Computed values

Crystal & System & Theory & Remark & Shortest bond from adsorbate F to surface Si [Å] & Largest change in C-F bond length on adsorption [Å] \\
\hline
CF4 adsorbed on the clean β-Si3N4(0001) surface & associative (non-dissociative) adsorption at 0.67 nm⁻² & r²SCAN+rVV10 & the surface is metastable, as it has a lower form; at best metastable, as a reacted form is lower in r2SCAN+rVV10 & 1.96 & 0.109 \\